DFT results

Crystal, System, Method, Remark, Mixing enthalpy ΔH_mix with respect to Pt2SSe3 and Sn2SSe3 in the same 2D structure [meV atom⁻¹]
PtS2Se6Sn3, two-dimensional crystal, TPSS, doubtful: it includes the strain energy of another functional's geometry, -12.04